First-principles data

Q: What does HISS give for the V_{Al}–V_{N} complex in AlN (aluminium nitride) (spin magnetic moments of 0 and 1 μB in charge states +2 and +1, respectively) (remark: the spin is unsure; may be a broken-symmetry spin state)?
A: The mass-weighted displacement ΔQ between charge states +2 and +1 is 1.27 amu^½ Å and the peak atomic displacement for the +2/+1 charge-state pair is 0.12 Å.

Q: What does HISS give for Mo on Zn's site in wurtzite ZnO in P63mc (net spin 1 μB at charge +3 and 2 μB at charge +2)?
A: The mass-weighted displacement ΔQ between charge states +3 and +2 is 2.64 amu^½ Å and the peak atomic displacement for the +3/+2 charge-state pair is 0.20 Å.

Q: What does DD-r²SCAN give for Mo_{Al} in α-aluminium oxide (spin magnetic moments of 0 and 1 μB in charge states +3 and +2, respectively)?
A: The mass-weighted displacement ΔQ between charge states +3 and +2 is 1.28 amu^½ Å and the peak atomic displacement for the +3/+2 charge-state pair is 0.13 Å.

Q: What does r2SCAN meta-GGA give for the Mn_{Ga}–H_{i} complex in GaN (gallium(III) nitride) (spin magnetic moments of 3 and 4 μB in charge states +2 and +1, respectively) (remark: the pair isn't bound at some charges)?
A: The mass-weighted displacement ΔQ between charge states +2 and +1 is 1.68 amu^½ Å and the peak atomic displacement for the +2/+1 charge-state pair is 0.13 Å.

Q: What does DD-r²SCAN give for the B_{Si}–Si_{i} complex in Si (elemental silicon) (spin magnetic moments of 0 and 1 μB in charge states +1 and 0, respectively) (remark: one charge is never the lowest (negative U))?
A: The mass-weighted displacement ΔQ between charge states +1 and 0 is 4.78 amu^½ Å and the peak atomic displacement for the +1/0 charge-state pair is 0.58 Å.

Q: What does HSE06 hybrid DFT give for C on O's site next to F on O's site in α-quartz SiO2 in P3221 (net spin 0 μB at charge +1 and 1 μB at charge 0)?
A: The mass-weighted displacement ΔQ between charge states +1 and 0 is 2.36 amu^½ Å and the peak atomic displacement for the +1/0 charge-state pair is 0.22 Å.

Task: estimate the HSE06 hybrid DFT result for a single arsenic vacancy near the interface of fully strained In0.5Ga0.5P on (001)-oriented GaAs (7.7 Å into the GaAs from interface 1, site bonded to 4 Ga) (remark: one site in one model; this method missed its lab check; includes rebonding).
Answer: mass-weighted displacement ΔQ between charge states +1 and -1 14.2 amu^½ Å

Task: estimate the HISS result for the Ca_{Hf}–F_{i} complex in monoclinic hafnium dioxide (spin magnetic moments of 1 and 0 μB in charge states -2 and -3, respectively, metastable in charge state -3) (remark: one charge is never the lowest (negative U)).
Answer: mass-weighted displacement ΔQ between charge states -2 and -3 3.42 amu^½ Å and peak atomic displacement for the -2/-3 charge-state pair 0.36 Å

Task: estimate the HSE06 hybrid DFT result for interstitial O near the interface of amorphous Al2O3 on amorphous InGaZnO4 (1.5 Å into the amorphous InGaZnO4 from interface 2, bonded to 1 Al + 1 O at charge 0, bonded to 1 Al + 2 In at charge -2) (remark: one site in one model; includes a wider rearrangement of the stack; not converged with the cell's size; this method missed its lab check; includes rebonding).
Answer: mass-weighted displacement ΔQ between charge states 0 and -2 18.0 amu^½ Å

Q: What does DD-r²SCAN give for V_{O} in α-quartz germanium oxide in P3121 (spin magnetic moments of 1 and 0 μB in charge states +1 and 0, respectively, metastable in charge state 0) (remark: one charge is never the lowest (negative U))?
A: The mass-weighted displacement ΔQ between charge states +1 and 0 is 4.14 amu^½ Å and the peak atomic displacement for the +1/0 charge-state pair is 0.39 Å.

Task: estimate the HSE06 hybrid DFT result for N on O's site in HfSiO4 in I41/amd (net spin 2 μB at charge +3 and 1 μB at charge +2, in a metastable form at charge +2) (remark: one charge is never the lowest (negative U); the same atoms are lower as another defect; the spin is unsure).
Answer: mass-weighted displacement ΔQ between charge states +3 and +2 3.63 amu^½ Å and peak atomic displacement for the +3/+2 charge-state pair 0.51 Å

Task: estimate the HSE06 hybrid DFT result for the Zn interstitial at the a-SiO2/a-InGaZnO4 interface, structural model 2 (0.7 Å inside a-SiO2 from interface 1, O coordination number 4 (q = +2) and 4 (q = 0)) (remark: one site in one model; includes a wider rearrangement of the stack; not converged with the cell's size; this method missed its lab check; includes rebonding).
Answer: mass-weighted displacement ΔQ between charge states +2 and 0 33.6 amu^½ Å